Computed values

At the DFT (PBEsol) level, a (0001)-oriented D019 Fe3Ge surface (P6_3/mmc, No. 194) (4.2 Å thick) shows a computed energy band gap of 0.00 eV.

According to r2SCAN meta-GGA, a (010)-oriented ZrGe2SiO8 surface (Cmmm, No. 65) (9.6 Å thick) has a computed minimum direct band gap of 2.439 eV.